| formula | space group | case | functional | remark | electron affinity [eV] | observed |
|---|---|---|---|---|---|---|
| BiSbTe3 | - | neutral Te vacancy defect (next to 1 Bi and 2 Sb) in a sheet, periodic cell with 20 atoms | HSEsol | doubtful | 4.44 | - |
| BN | Fmm2 | sheet, 1 layer | optB88-vdW | - | 1.26 | BN (cubic, F-43m): electron affinity = -0.3 eV |
| Sn3S2Se4 | Cm | atomically thin sheet, 2-layer slab | PBE+D3(BJ) | doubtful | 5.41 | - |
| GeSiN2O | P21 | (100) surface, 9.7 Å film | DFT-PBE | - | 3.96 | - |
| In2SbAs(010) surface | Cm | t_film = 6.7 Å | DFT (LDA) | - | 4.61 | - |
| magnesium telluride (MgTe) | P6422 | (10-10) surface plane, t_film = 14.2 Å | MS2 | - | 3.93 | - |
| PbGeS3 | - | atomically thin sheet | revPBE+D3(BJ) | - | 3.48 | - |
| Mg2SnO4 | Pbam | (010) surface, 14.7 Å film | revTPSS | - | 3.54 | - |